Al4Se3S3 in Cm, +0.5% uniaxial strain along [001]; rVV10; lowest zone-center optical phonon frequency (negative if imaginary) 51.49 1/cm
La$_{2}$MnCoSi$_{6}$ (lanthanum manganese cobalt silicide) in Amm2, #38, under biaxial strain of -1.5% in the (001) plane; PBEsol; lowest zone-center optical phonon frequency (negative if imaginary) 111.3 1/cm
CdBeSSe in P3m1, #156; PET-MAD-S 1.6 (machine-learned potential); lowest zone-center optical phonon frequency (negative if imaginary) 28.21 1/cm
Nb-Ga-Al compound Nb$_{2}$GaAl$_{3}$ in R-3m, #166; MACE-MPA-0 (machine-learned potential); lowest zone-center optical phonon frequency (negative if imaginary) 88.61 1/cm